Simulation summary

Compound, Space group, Case, Functional, Remark, Result
zircon-type ZrSiO4, -, B_i, HSE06, -, distance between B and its nearest neighbor O in the +3 charge state 1.47 angstrom; distance between B and its nearest neighbor O in the +1 charge state 1.40 angstrom; distance between B and its nearest neighbor O in the -1 charge state 1.34 angstrom; distance between B and its nearest neighbor O in the -3 charge state 1.44 angstrom
a-InGaZnO (In:Ga:Zn = 1:3:6), -, "Zn atom (bonded to 4 O; 3.22 Å from the defect) at interstitial H (charge +1; as a hydroxyl; nearest metals Zn at 2.4 Å, Zn at 2.4 Å, Zn at 2.5 Å, In at 2.8 Å and Ga at 2.8 Å)", r2SCAN, "not checked against measurements; a learned potential made the glass; includes a lasting rearrangement of the glass; without the cell's charged background, about 0.2 eV higher per unit of positive charge; with the core hole its sign may differ", initial-state Zn 1s core-level binding energy shift relative to the Zn average in the defect-free film 0.45 eV; initial-state Zn 1s core-level binding energy shift relative to the same atom in the defect-free structure 0.22 eV
Cu, Fm-3m, "randomly distributed Ta_Cu substitutional defects, N_defects/N_sites = 12.0/100, static ions, directional average", LDA + Kubo-Greenwood on PBEsol geometries, -, ρ_res 121 μΩ·cm; ρ_res/c (c = defect concentration) 10 μΩ cm per % of sites
O vacancy with added F near the interface of amorphous Al2O3 on β-Ga2O3(-201), -, 5.0 Å from interface 1 on the amorphous Al2O3 side, HISS, one site in one model; not checked against measurements, "binding energy with respect to atomic F (positive = exothermic binding), q = +1 → +1 7.24 eV; binding energy (positive if bound) relative to a free F atom (Fermi level at the CBM of β-Ga2O3) 6.70 eV"
a-InGaZnO (In:Ga:Zn = 2:1:2), -, "H atom (neighbours In at 1.89 Å (which has 4 O), In at 1.96 Å (5 O); nearest O at 2.51 and 2.66 Å) at an O vacancy holding two H (charge 0; as two H on metals; the missing O was bonded to 3 In and 1 Zn; nearest metals In at 2.0 Å, Zn at 2.1 Å, In at 2.2 Å, In at 2.3 Å and Zn at 3.6 Å)", HSE06 on r2SCAN geometries, "such values missed their lab check, which had only other elements; a learned potential made the glass", ²H NMR quadrupolar coupling parameter C_Q 0.052 MHz; quadrupolar asymmetry 0.39
α-GaN, -, "Ta_i, spin magnetic moments of 1 and 0 μB in charge states +4 and +3, respectively, metastable in charge state +3", HSE06, the same atoms are lower as another defect; such energies were too low in their lab check, vertical emission energy for radiative capture of an electron by the defect in charge state +4 0.92 eV; optical ionization energy (vertical) for hole detrapping from charge +4 2.29 eV
monoclinic ZrO2, -, "Pb_Zr, charge -1, spin 1/2, about C1 symmetry, nucleus: O with 3 Zr at 2.13 to 2.21 Å and 1 Pb at 2.31 Å, 2.31 Å from the atom with the most spin", HSE06, this charge is never the stable one, ¹⁷O HFC principal value A_ii (lowest in magnitude) -55.3 MHz; ¹⁷O HFC principal value A_ii (second largest in magnitude) -55.5 MHz; ¹⁷O HFC principal value A_ii (greatest in magnitude) -105 MHz; core-polarization contribution to the ¹⁷O isotropic hyperfine coupling constant 13.4 MHz
"gallium zinc oxide (amorphous, 1 Ga per 2 Zn)", -, "O atom (of a hydroxyl; neighbours Ga at 1.87 Å (which has 4 O), Zn at 2.08 Å (4 O), Zn at 2.20 Å (4 O); H at 0.974 Å; 0.97 Å from the defect) at interstitial H (charge +1; as a hydroxyl; nearest metals Zn at 2.5 Å, Ga at 2.5 Å, Zn at 2.6 Å, Zn at 2.9 Å and Zn at 3.1 Å)", LAK with a full core hole on r2SCAN geometries, such values missed their lab check; a learned potential made the glass, defect-induced shift of the same atom's O K-edge onset 1.85 eV; O K-edge absorption centroid shift relative to the same atom without the defect 0.98 eV
"cleavage of the Si–O bond in Si(CH3)2(OH)-OSiH3, a molecular model of low-k organosilicate glass, by the H2PO4⁻ ion in water", -, "extra explicit waters: 3, etchant: 1 M, mechanism: associative", ωB97M-V/C-PCM//B3LYP-D4, this method missed its lab check, activation free energy at 25 °C (largest rise from the reactants or any earlier minimum) 107.1 kJ mol⁻¹; log10(k_Eyring/s⁻¹) per bond at 25 °C with 1 mol/L etchant -6.0
"ZrO2 (polar orthorhombic, No. 29) doped with V on 3.12% of cation sites and N on 1.56% of anion sites", -, "cell relaxed to zero stress, single Zr31VO63N SQS, all units switched together via the tetragonal structure", r2SCAN+rVV10, not checked against measurements, ferroelectric switching barrier 39.2 meV per formula unit; end-point energy difference of the switching path (final minus initial) at fixed dopant arrangement 3.5 meV per formula unit; half the switched polarization along c 50.9 μC/cm2
amorphous In-Ga oxide (In:Ga = 1:2), -, "Ga atom (bonded to 6 O; to 5 O without the defect; 3.88 Å from the defect) at an O vacancy holding one H (charge -1; as H on metal; the missing O was bonded to 3 In and 1 Ga; nearest metals Ga at 1.8 Å, In at 2.2 Å, In at 2.4 Å, In at 2.7 Å and Ga at 2.8 Å)", r2SCAN, "such values missed their lab check; a learned potential made the glass; metals trap two of the electrons, and in HSE06 such forms are almost never as stable as charge +1; includes a lasting rearrangement of the glass", ⁷¹Ga quadrupolar coupling constant C_Q -10.7 MHz; quadrupolar asymmetry 0.34
the reaction AlH(Cp)* → AlH* + (Cp)* on Al/Cu-terminated θ-CuAl2(101), -, -, rev-vdW-DF2, this method puts whole depositions too far uphill, reaction energy with each species adsorbed separately 0.23 eV
bixbyite In2O3, Ia-3, "Re on In's site, on the In site with 6 O neighbours at a mean 2.19 Å, net spin 1 μB at charge +3 and 2 μB at charge +2", HISS, the host also self-traps holes; such values missed their lab check, "vertical PL energy, valence band hole captured by the defect at q = +2 0.75 eV; optical ionization energy (vertical) for hole detrapping from charge +3 3.02 eV"
wurtzite GaN with Ca on 16.7% of the cation sites and Zr on 16.7% of the cation sites, -, "(0001) film at -2% biaxial strain, one quasi-random Ga32Ca8Zr8N48 cell, uniform polarization reversal through the layered hexagonal structure", r2SCAN+rVV10, this method missed its lab check; real films switch at far lower fields, "forward intrinsic coercive field (maximum-slope estimate from the switching path) 31.2 MV/cm; intrinsic switching field from the maximum slope of the energy path, backward 35.6 MV/cm"
bond-breaking step that turns adsorbed Hf(NH2)F3 into adsorbed Hf(NH2)F2 plus fluorine adatom on Hf/N-terminated HfN(100), -, -, rev-vdW-DF2, -, "Hf-F separation at the saddle point for the dissociating bond 3.89 angstrom; rigid-slab imaginary frequency at the first-order saddle point, given as a positive number 88 cm^-1; q_Bader(ads) at the TS -1.22 e; ΔE_ZPE‡ for the forward reaction -0.02 eV"
"ZrS2 under ZrSSe (Se-Zr-S from the bottom), AbC AcB-stacked bilayer", -, "stacking sequence read from the bottom up, capital letters denote anions, lattice-matched by strain", rev-vdW-DF2 with spin-orbit coupling, not checked against measurements, VBM at Γ relative to the vacuum level above -5.813 eV; proportion of the valence-band-edge state localised in layer 1 from the bottom 0.00 %; proportion of the valence-band-edge state localised in layer 2 from the bottom 100 %; conduction band edge at M with respect to the vacuum level above the slab -5.377 eV; layer 1 contribution to the CBM (layers counted from the bottom) 95 %; layer 2 contribution to the CBM (layers counted from the bottom) 5 %
"hydroxylated wurtzite ZnO(0001), with 5.6 bridging OH per nm²", -, "intact adsorbed hexafluoroacetylacetone (enol), coverage 0.92 per nm²", r2SCAN on r2SCAN+rVV10 geometries, the slab has an unscreened polarization field; a bond of the surface opens, adsorbate-induced vacuum level shift relative to the adsorbate-free surface 1.78 eV
aluminum-doped tetragonal Hf0.75Zr0.25O2 (space group P42/nmc) with Al on 12.5% of its cation sites and compensating vacancies on 3.12% of its O sites, -, "fully relaxed, single Hf21Zr7Al4O62 SQS", PBEsol, "the same calculation in r2SCAN+rVV10 missed its lab check; the tetragonal cell is distorted, and is tetragonal only on average", energy relative to the polar orthorhombic Pca2_1 phase -41.1 meV per formula unit
"aqueous conversion of [Hf(C2H4NO2)(C2H5NO2)(OH)(H2O)3]²⁺ (pentagonal bipyramidal, singlet, ligand bound by 1 amine N and 2 carboxyl O, protonated at amine N) to [Hf(C2H5NO2)2(OH)2(H2O)2]²⁺ (pentagonal bipyramidal, singlet, ligand bound by 3 carboxyl O, protonated at amine N ×2)", -, "balanced by liquid water; ligand, in any protonation state: glycinate", LC-ωPBE-D3(BJ)/SMD//B3LYP-D4 with no outer waters, not checked against measurements, standard free energy change ΔG° at 25 °C 1.4 kJ mol⁻¹
ordered Mg0.75Cd0.25Te, P-43m, "Sb_Cd, alloy with an ordered atomic arrangement", G₀W₀@r2SCAN + r2SCAN+rVV10 relaxation energies, "spin-orbit coupling matters here, and is left out; the host's gap may be too narrow; not converged with the cell's size; not checked against measurements", ε(+1/0) − E_v 2.03 eV; ε(0/-1) − E_v 2.50 eV
shorted metal-ferroelectric-metal structure of Pca2_1 Hf0.5Zr0.5O2(001) with O-terminated RuO2(100) as top and bottom electrodes, -, "8 cation planes thick, ordered alloy, rutile RuO2 strained to fit the film, abrupt single-domain model, polarization counted from cubic fluorite, with 1/2 O removed and 1/2 N added for each outermost cation at its top interface, polarized toward the top interface, at the interface that the polarization points toward", r2SCAN+rVV10, not checked against measurements; an electrode reconstructed; the film became distorted at an interface; the film reconstructed here, 2D density of Zr(film)···O(electrode) close contacts 6.3 per nm²; closest Zr(film)···O(electrode) contact 2.02 angstrom; mean interfacial bond length between film Zr and electrode O 2.15 angstrom; 2D density of O(film)···Ru(electrode) close contacts 3.8 per nm²; closest O(film)···Ru(electrode) contact 2.03 angstrom; mean interfacial bond length between film O and electrode Ru 2.06 angstrom
monoclinic HfO2, -, "Y_Hf–Ta_Hf, charge -1, spin 1/2, about C1 symmetry, nucleus: Hf with 7 O at 2.06 to 2.25 Å, 3.43 Å from the atom with the most spin", r2SCAN on HSE06 geometries, -, integrated spin magnetization in the atom's Voronoi volume 0.012 electrons
NbAs, I41md, "substrate-free layer, 0.68 nm thick, parallel to the (112) plane, 6-atomic-layer slab with inequivalent surfaces, ordered N overlayer adsorbed on the Nb-terminated top at a coverage of 3.2 atoms nm⁻², current in the [1-10] direction at 300 K", PBEsol + non-self-consistent spin-orbit coupling on rescaled r2SCAN geometries, not checked against measurements; functionals differ widely on its moments, ballistic conductance per unit width at E − E_F = -0.2 eV 1.21 G₀/nm; ballistic conductance per unit width at E − E_F = -0.1 eV 1.29 G₀/nm; ballistic conductance per unit width at E − E_F = +0.1 eV 1.68 G₀/nm; ballistic conductance per unit width at E − E_F = +0.2 eV 1.89 G₀/nm
reaction MoH2Cp2* + H* → MoHCp2* + H2* on Mo(110), -, -, harmonic transition-state theory on optB88-vdW//rev-vdW-DF2, "the same calculation in rev-vdW-DF2 missed its lab check on barriers; an adsorbate's ring lies on the surface, and has nearly left its metal; the barrier may be far too high, as the path may not begin at the reactant's lowest pose; probably too high; only an estimate, as no saddle converged", "log10 of the forward rate coefficient in s⁻¹ per surface site at 200 °C, for unit coverages of the reactants -14.3; log10 of the forward rate coefficient in s⁻¹ per surface site at 300 °C, for unit coverages of the reactants -8.9; log10 of the forward rate coefficient in s⁻¹ per surface site at 400 °C, for unit coverages of the reactants -5.1; 300 °C reverse rate constant per site at unit coverages, log10(k/s⁻¹) -2.8"